| Compound | Space group | System | Method | Remark | Result |
|---|---|---|---|---|---|
| Si(001)-(2×1):Cl surface, apart from the reacting sites | - | reaction SiH4(g) → SiH3* + H* (dissociative adsorption) at the two atoms of one dimer (bare Si and bare Si), surface supercell of 2.36 nm² | RPBE//r2SCAN+rVV10 | r2SCAN+rVV10 missed its lab check on barriers | activation barrier (from the adsorbed state) 0.26 eV; transition-state energy (relative to the separated reactants) 0.24 eV; reverse barrier 1.92 eV |
| gas-phase dissociation SiH2(py)⁺ → SiH(py)⁺ + H | - | py: pyridine | ωB97M-V//ωB97X-D3(BJ) | not checked against measurements | dissociation energy at 0 K 2.41 eV |
| gas-phase reaction SbH2Me → SbH2 + Me | - | - | a collision-limit estimate on ωB97M-V//PBE0-D3(BJ) | not checked against measurements | log10 of an upper bound on the high-pressure rate constant in s⁻¹ (200 °C) -8.6; log10 of an upper bound on the high-pressure rate constant in s⁻¹ (300 °C) -4.0; log10 of an upper bound on the high-pressure rate constant in s⁻¹ (400 °C) -0.8 |
| gaseous diethoxy(methyl)silane (SiHMe(OEt)2) | - | Si atom (bonded to H, 2 O and C), isolated, in vacuum | r2SCAN ΔSCF on r2SCAN+rVV10 geometries | - | core-level Si 2p3/2 binding energy (from the vacuum level, calibrated to one measured line) 106.97 eV; core-level Si 2p3/2 binding-energy shift (relative to Si bonded to 4 H in gaseous SiH4) -0.13 eV; initial-state part of the Si 2p3/2 shift (relative to Si bonded to 4 H in gaseous SiH4) 0.16 eV; final-state (screening) part of the Si 2p3/2 shift (relative to Si bonded to 4 H in gaseous SiH4) -0.29 eV |
| unsupported 8-cation-layer (011) slab cleaved from ferroelectric o-ZrO$_2$ (Pca21) | - | polar c axis, F⁻ adsorption on the positive face and F-for-O substitution on the negative face, 1 of each per 38 Å² surface cell | HSE06 on r2SCAN+rVV10 geometries | this method missed its lab check; the k-mesh can miss a band edge | ionisation energy (from the bulk band edge, polarization's positive face) 9.34 eV; ionisation energy (from the bulk band edge, polarization's negative face) 7.20 eV |
| oxidative addition IrCl(CO)$_3$(g) + H$_2$(g) → IrH$_2$Cl(CO)$_3$(g) | - | - | PW6B95-D3(BJ)//ωB97X-D3(BJ) | the same calculation in ωB97M-V missed its lab check on transition metals' reaction enthalpies | reaction enthalpy at 298 K -13.1 kJ/mol |
| SiHF$_3$ on Mo(111) | - | - | rev-vdW-DF2 | some starts fell apart, so it may be short-lived | F-Si bond length within the adsorbate 1.59 Å; Si-H bond length within the adsorbate 1.47 Å |
| zinc-blende GeSi | - | substitutional Na on the Si site | DD-RSH-CAM | - | distance from the Na atom to its nearest neighbour, Ge (charge +1) 2.66 Å; displacement of the Na atom from the lattice site (charge +1) 1.01 Å; distance from the Na atom to its nearest neighbour, Ge (charge 0) 2.64 Å; displacement of the Na atom from the lattice site (charge 0) 1.08 Å; distance from the Na atom to its nearest neighbour, Ge (charge -2) 2.66 Å; displacement of the Na atom from the lattice site (charge -2) 1.12 Å |
| O substituting for one Ni atom at a depth of 1.4 Å in Al-terminated NiAl(100) | - | O moves off-site on relaxation | rev-vdW-DF2 | - | height of O above the clean surface's top atoms 0.68 Å; displacement of O from the lattice site 2.11 Å; distance from O to the nearest Al 1.84 Å; Bader charge of O -1.74 e; largest displacement of a host atom 0.42 Å |
| zinc-blende GaAs | F-43m | O on As's site, neutral, 1 unpaired electron, O relaxed off the site | HSE06 (partly with r2SCAN force constants) + T-matrix and Boltzmann transport | the same calculation in r2SCAN missed its lab check; leaves out scattering by the defect's spin or reorientation | threshold defect concentration (lowering the lattice thermal conductivity at 300 K by 10%) 5.5e+18 cm⁻³; threshold defect concentration (lowering the lattice thermal conductivity at 300 K by 50%) 8.8e+19 cm⁻³ |
| Ge(100)-(2×1), with one H on each dimer atom | - | reaction Ge-H* + HfCl4 → Ge-HfCl3* + HCl (ligand exchange on a hydrogen-ended surface), 1.28 nm² cell | transition-state theory on r2SCAN+rVV10 | not checked against measurements; the products lie above the transition state | log10 of the rate of crossing the barrier in s⁻¹ (from the gas at 1 Torr, per free site, 100 °C) -11.3; log10 of the rate of crossing the barrier in s⁻¹ (from the gas at 1 Torr, per free site, 200 °C) -8.6; log10 of the rate of crossing the barrier in s⁻¹ (from the gas at 1 Torr, per free site, 300 °C) -6.7; log10 of the rate of crossing the barrier in s⁻¹ (from the gas at 1 Torr, per free site, 400 °C) -5.4; log10 of the rate constant of crossing the barrier in s⁻¹ (from the adsorbed state, 100 °C) -6.4; log10 of the rate constant of crossing the barrier in s⁻¹ (from the adsorbed state, 200 °C) -2.3 |
| gas-phase dissociative ionization e⁻ + BMe2Et → BMe2 + C2H5⁺ + 2 e⁻ | - | - | r2SCAN-D4//ωB97X-D3(BJ) | not checked against measurements | thermochemical threshold energy at 0 K 12.17 eV |